First-principles data

r²SCAN+rVV10 predicts that the reaction N(g) → N(surface) on Al(111) + 14.5 N/nm² (adsorbed on the bare surface) (cell area 0.83 nm²) (remark: this method missed its lab check; a rebuilt layer, which a real surface needn't reach) has a mean ΔE$_{rxn}$ from zero up to this coverage of -7.02 eV.
RPBE//r²SCAN+rVV10 predicts that the reaction HF(g) → HF(surface, split or whole) on β-Si3N4(0001) with 6.0 F and 6.0 NH per nm², after adsorbing 2.7 HF per nm² (1.50 nm² cell) (remark: not checked against measurements; a rebuilt layer, which a real surface needn't reach) has a mean ΔE$_{rxn}$ from zero up to this coverage of -0.62 eV and a mean differential reaction energy over the coverage step from 1.3 per nm² to this coverage of -0.57 eV.
rev-vdW-DF2//r²SCAN+rVV10 predicts that the reaction HCl(g) → Cl(surface) + 1/2 H2(g) on initially bare Cu(100), after adsorbing 7.9 Cl per nm² (1.01 nm² cell) (remark: r2SCAN+rVV10 missed its lab check) has a mean ΔE$_{rxn}$ from zero up to this coverage of -1.18 eV.
RPBE//r²SCAN+rVV10 gives the reaction Cl(g) → Cl(surface) on MoS$_2$ monolayer with an Cl adatom density of 2.9 nm⁻² (cell area 1.40 nm²) (remark: not checked against measurements; a rebuilt layer, which a real surface needn't reach; this coverage is unstable against its neighbours, or a lower structure was missed) a mean ΔE$_{rxn}$ from zero up to this coverage of -0.53 eV.